Formula  Symmetry  Case  Functional  Result  experiment
HoRh  Pm-3m  -  BEEF-vdW, with its ensemble's spread  formation energy -0.94 eV per atom  formation enthalpy = -174 kJ/mol, or -0.904 eV/atom (298 K, high temperature calorimetry)
β-AgI  P63mc  on the r2SCAN+rVV10 structure  CAM-B3LYP  computed band gap 5.13 eV  band gap = 2.8 eV (wurtzite, 300 K)
YAu3  Pmmn  -  MS2  cell volume per atom 19.2 Å³/atom  -
hexagonal dinickel phosphide  -  -  BEEF-vdW  formation energy -0.44 eV per atom  formation enthalpy = -184.9 kJ/mol (hexagonal, 298 K)